First-principles data

r²SCAN gives an ordered alloy with N on 1 of 16 Si sites in Si in Fd-3m (neutral Si15N cell of symmetry R3m, in shear on (111) along [11-2], other stresses relaxed) (remark: the structure may change to another form before the highest stress; the cell distorts with no load, and only one orientation of that was followed) an E_strain at shear strain γ = 37.6% of 185.1 meV/atom. r2SCAN+rVV10 predicts that Sb2Te3 in R-3m (tetradymite structure, tensile strain along [10-10], remaining stress components zero) has an elastic strain energy per atom under a tensile strain of 1% of 0.6 meV/atom, an elastic strain energy per atom under a tensile strain of 2.5% of 3.6 meV/atom and an elastic strain energy per atom under a tensile strain of 5% of 13.7 meV/atom. r²SCAN predicts that PtAl2 in Fm-3m (cubic fluorite, shear plane (001), shear direction [100], all other σij = 0) (remark: past the first instability in r2SCAN) has an E_strain at shear strain γ = 8.8% of 18.1 meV/atom. r²SCAN gives an ordered substitutional alloy with Si occupying 1/8 of the In sites in InP in F-43m (electrically neutral F-43m cell of In7SiP8, tensile test along [111], fully relaxed apart from the imposed strain) an elastic strain energy per atom under a tensile strain of 1% of 0.6 meV/atom, an elastic strain energy per atom under a tensile strain of 2.5% of 3.6 meV/atom, an elastic strain energy per atom under a tensile strain of 5% of 15.0 meV/atom, an elastic strain energy per atom under a tensile strain of 7.5% of 34.8 meV/atom, an elastic strain energy per atom under a tensile strain of 10% of 62.3 meV/atom and an elastic strain energy per atom under a tensile strain of 12.5% of 96.4 meV/atom.